Task: estimate the r²SCAN+rVV10 result for a (101) slab of triclinic HgAu2O(CO3) (P1) (remark: may be polar).
Answer: surface energy γ 0.48 J/m²

Q: What does DFT (r2SCAN) give for hexagonal CaAl3(10-11) surface (P6_3/mmc)?
A: The surface energy γ is 0.91 J/m².

Task: estimate the r²SCAN+rVV10 result for the (0001) surface of (SF6)(F2) (R-3).
Answer: surface energy γ 0.10 J/m²

Task: estimate the DFT (r2SCAN) result for monoclinic La2TiVO6(11-2) surface (P2_1/c).
Answer: surface energy γ 1.30 J/m²

Task: estimate the r²SCAN+rVV10 result for the (10-10) surface of CdIn2As2Te (P3m1).
Answer: surface energy γ 0.72 J/m²

Task: estimate the DFT (r2SCAN) result for trigonal AgZnAl(10-12) surface (P-3m1).
Answer: surface energy γ 0.82 J/m²

Q: What does DFT (r2SCAN) give for tetragonal Nb3Os2Ir3(001) surface (P4_2/n)?
A: The surface energy γ is 2.93 J/m².

Q: What does DFT (r2SCAN) give for monoclinic LiY2CuSe4(011) surface (P2_1/c)?
A: The surface energy γ is 0.41 J/m².